Calculated properties

## Y3Co7Cu2 (R-3m, rhombohedral), cell parameters taken from Y3Co7Pt2
HSE06 results
DOS within ~0.4 eV of EF: 0.412 states/eV per atom
electron spin polarization in an energy window around EF: 1.61 %
largest atomic spin magnetic moment: 2.009 Bohr magnetons

## Ti6CrAl5 (P2/m, monoclinic)
WC results
DOS within ~0.4 eV of EF: 0.884 states/eV per atom

## MnFe2Si (P4/mmm, tetragonal), parallel spin configuration
PBEsol results
DOS within ~0.4 eV of EF: 0.731 states/eV per atom
electron spin polarization in an energy window around EF: 74.88 %
largest atomic spin magnetic moment: 2.568 Bohr magnetons

## Ba4In4AsP3 (Pm, monoclinic)
PBEsol results
DOS within ~0.4 eV of EF: 0.221 states/eV per atom